Fe2Pd9Cu [P4/mmm] was studied in EAM (force field), where its lowest zone-center optical phonon frequency (negative if imaginary) equals 72.81 cm⁻¹.
Within PET-OMat-S (machine-learned potential), Cu2CaSiSSe3 [Cm] is found to have a lowest zone-center optical phonon frequency (negative if imaginary) of 29.10 cm⁻¹.
Within PET-OMAD-S (machine-learned potential), SrYKSe3 [Cmcm] is found to have a lowest zone-center optical phonon frequency (negative if imaginary) of 40.26 cm⁻¹.
NaNCO [R3m] (at 4 gigapascals) was studied in GGA-PBEsol, where its lowest zone-center optical phonon frequency (negative if imaginary) equals 147.8 cm⁻¹, its ε_∞ (isotropic average) equals 2.313, its mean long-wavelength refractive index equals 1.521 and its birefringence n_∥ − n_⊥ relative to the optic axis equals 0.270. Measurements on NaNCO (F5_1 type, R3m) at ambient pressure find a refractive index of 1.627 (at 589 nm, along c).
Within GGA-PBEsol, CsKNaP [P-3m1] is found to have a lowest zone-center optical phonon frequency (negative if imaginary) of 41.56 cm⁻¹.
Within GGA-PBEsol, Ti2Al7 [Fmmm] is found to have a lowest zone-center optical phonon frequency (negative if imaginary) of 126.7 cm⁻¹.
Within WC, HfAu2 [I4/mmm] (at 9 gigapascals) is found to have a lowest zone-center optical phonon frequency (negative if imaginary) of 114.8 cm⁻¹.
CuPt-ordered Ga2PAs [R3m] (at 1.5 GPa) was studied in LDA, where its lowest zone-center optical phonon frequency (negative if imaginary) equals 67.62 cm⁻¹.